When Ga7P2As3Sb2 (Cm) (at 2 GPa) is calculated with GGA-PBEsol (remark: doubtful: the gap is so narrow that the bands may be inverted), the mean electron mass is 0.04 m_e.
Experiment gives unstrained B (β-rhombohedral, R-3m) an electron mass of 4.5 m_e. When α-B (ε_[11-20] = +1.6%, uniaxial) is calculated with r²SCAN, the mean electron mass is 0.63 m_e.
We ran GGA-PBEsol on β-FeSi2 (ε_biax = -3% in the (010) plane, all other strains zero) (remark: doubtful: two programs disagree under PBEsol) and found that its mean electron mass is 4.06 m_e.
When GaCaF5 (C2/m, no. 12) is calculated with r²SCAN, the mean electron mass is 0.58 m_e.
When CdAlNO (Pmc21) (on the lattice of ZnAlNO) is calculated with LAK, the mean electron mass is 0.29 m_e.
When Mg2CdZnS4 (P3m1) (+2.4% biaxial strain in the (0001) plane) is calculated with r²SCAN, the mean electron mass is 0.24 m_e.
When InBi2S4I (C2/m, no. 12) is calculated with WC, the mean electron mass is 0.35 m_e.
We ran HSE on Cd3Mg3S4Se2 (P3m1, no. 156) (ε_biax = +3% in the (0001) plane, all other strains zero) and found that its mean electron mass is 0.20 m_e.
When AlGaBSb3 (Cm, no. 8) is calculated with HSE03, the mean electron mass is 0.21 m_e.
We ran r²SCAN on Na2SiMoN4 (I-4, no. 82) (ε_biax = +4.5% in the (001) plane, all other strains zero) and found that its mean electron mass is 1.19 m_e.
We ran rev-vdW-DF2 on Ag2SrC2O6 (P-3, no. 147) and found that its mean electron mass is 0.67 m_e.
When NiO (R-3m) is calculated with HSE, the mean electron mass is 0.98 m_e.